monoclinic ZrTiSb$_{2}$ [P2$_{1}$], (100) surface, thickness t = 11.0 Å | DFT-r2SCAN | mean NN distance 2.834 Å | film thickness (nucleus to nucleus) 10.02 Å | smallest interatomic separation 2.785 Å
cadmium germanium nitride, (010) thin film, film thickness ~14 Å, plane indexed on the ordered lattice, Mg replacing the outermost Cd atoms | DFT-PBEsol | mean NN distance 1.920 Å | separation of the outermost nuclei along the surface normal 12.44 Å | nearest-neighbour distance from a substitution site to the rest of the slab 2.015 Å
tetragonal Hg$_{2}$Zn$_{3}$Te$_{5}$ [I$\bar{4}$m2], (100) surface, thickness t = 8.8 Å | DFT-PBEsol | mean NN distance 2.645 Å | film thickness (nucleus to nucleus) 7.395 Å | smallest interatomic separation 2.584 Å
GdGa2 [P6/mmm], (11-20) surface, 4.2 Å film | DFT-PBEsol | mean NN distance 2.710 Å | film thickness (nucleus to nucleus) 2.299 Å | smallest interatomic separation 2.526 Å
orthorhombic barium vanadium sulfide, (010) surface, thickness t = 5.7 Å | DFT-PBEsol | mean NN distance 2.415 Å | film thickness (nucleus to nucleus) 3.811 Å | smallest interatomic separation 2.191 Å
orthorhombic NaLiTe [Pnma], (010) surface, thickness t = 11.4 Å | DFT-HSE06 | mean NN distance 2.846 Å | film thickness (nucleus to nucleus) 9.240 Å | smallest interatomic separation 2.698 Å
Ta$_{2}$W$_{3}$Mo$_{2}$, (10$\bar{1}$1) thin film, film thickness ~11 Å, plane indexed on the ordered lattice, Ti replacing the outermost Ta atoms | DFT-PBEsol | mean NN distance 2.631 Å | separation of the outermost nuclei along the surface normal 10.43 Å | nearest-neighbour distance from a substitution site to the rest of the slab 2.525 Å
hexagonal ScAl$_{2}$ [P6/mmm], (11$\bar{2}$0) surface, thickness t = 6.7 Å | DFT-r2SCAN | mean NN distance 2.744 Å | film thickness (nucleus to nucleus) 4.677 Å | smallest interatomic separation 2.600 Å
tetragonal Co$_{5}$InAl$_{4}$ [P4/mmm], (110) surface, thickness t = 8.0 Å | DFT-PBEsol | mean NN distance 2.437 Å | film thickness (nucleus to nucleus) 6.890 Å | smallest interatomic separation 2.382 Å
rhombohedral V$_{3}$Ru$_{2}$Fe$_{2}$ [R$\bar{3}$m], (0001) surface, thickness t = 5.9 Å | DFT-r2SCAN (remark: doubtful) | mean NN distance 2.455 Å | film thickness (nucleus to nucleus) 4.778 Å | smallest interatomic separation 2.389 Å
tetragonal VNi$_{2}$Al [P4/mmm], (110) surface, thickness t = 9.3 Å | DFT-PBEsol | mean NN distance 2.418 Å | film thickness (nucleus to nucleus) 7.952 Å | smallest interatomic separation 2.337 Å
La$_{3}$Y$_{2}$Au$_{3}$, (001) thin film, film thickness ~11 Å, plane indexed on the ordered lattice, Sc replacing the outermost Y atoms | DFT-PBEsol | mean NN distance 2.897 Å | separation of the outermost nuclei along the surface normal 9.352 Å | nearest-neighbour distance from a substitution site to the rest of the slab 2.642 Å
Sr$_{2}$Ag$_{6}$Sn, (10$\bar{1}$0) thin film, film thickness ~10 Å, plane indexed on the ordered lattice, Au replacing the outermost Ag atoms | DFT-PBEsol | mean NN distance 2.859 Å | separation of the outermost nuclei along the surface normal 8.806 Å | nearest-neighbour distance from a substitution site to the rest of the slab 2.750 Å
cubic Li$_{2}$CdSb [Fm$\bar{3}$m], (110) surface, thickness t = 4.7 Å | DFT-r2SCAN | mean NN distance 2.921 Å | film thickness (nucleus to nucleus) 2.787 Å | smallest interatomic separation 2.912 Å
tetragonal NiAgCu$_{2}$ [I4/mmm], (100) surface, thickness t = 9.3 Å | DFT-r2SCAN | mean NN distance 2.538 Å | film thickness (nucleus to nucleus) 7.814 Å | smallest interatomic separation 2.494 Å
tetragonal U$_{2}$Pd$_{2}$In [P4/mbm], (100) surface, thickness t = 11.2 Å | DFT-PBEsol | mean NN distance 2.815 Å | film thickness (nucleus to nucleus) 9.503 Å | smallest interatomic separation 2.801 Å